First-principles data

formula; system; theory; remark; WBI of the Pt–O bond to the ligand's carboxyl group; lowest Pt–OH2 Wiberg bond index; highest WBI among the Pt–H2O bonds
aqueous [Pt(C3H2O4)(H2O)2] complex; "square planar, singlet, ligand bound by 2 carboxyl O; ligand, in any protonation state: malonate"; ωB97M-V/SMD//B3LYP-D4 with no outer waters; a structure keeps a stray imaginary mode; 0.46; 0.31; 0.32